## Ba1 Nb1 Np1 O6 (space group P-31c, #163)
r²SCAN results
magnetisation: 0.15 T